DFT results

rutile SnO2 (space group P4_2/mnm), Ir_Sn center, charge +2, spin 1/2, about D2h symmetry, nucleus: Ir with 6 O at 1.87 to 1.95 Å, part of the defect and with the most spin; PBEsol on HSE06 geometries (remark: transition-metal guests' couplings missed their lab check; much of the isotropic part may be the PAW potential's error; the PAW potential made test molecules' isotropic parts too large; the orbital term is left out, and may be large; the isotropic part lacks core polarization); A_iso(¹⁹³Ir) -55.2 MHz
monoclinic HfO2, Ir_Hf center, charge -2, spin 1/2, about C1 symmetry, nucleus: Ir with 4 O at 1.93 to 2.08 Å and 1 Hf at 2.85 Å, part of the defect and with the most spin; PBEsol on HSE06 geometries (remark: transition-metal guests' couplings missed their lab check; this charge is never the stable one; much of the isotropic part may be the PAW potential's error; the PAW potential made test molecules' isotropic parts too large; the orbital term is left out, and may be large; the isotropic part lacks core polarization); A_iso(¹⁹³Ir) -22.4 MHz
rutile TiO2 (space group P4_2/mnm), Ir_Ti center, charge +2, spin 3/2, about D2h symmetry, nucleus: Ir with 6 O at 1.89 to 1.94 Å, part of the defect and with the most spin; PBEsol on HSE06 geometries (remark: transition-metal guests' couplings missed their lab check; much of the isotropic part may be the PAW potential's error; the PAW potential made test molecules' isotropic parts too large; the orbital term is left out, and may be large; the isotropic part lacks core polarization); A_iso(¹⁹³Ir) -44.5 MHz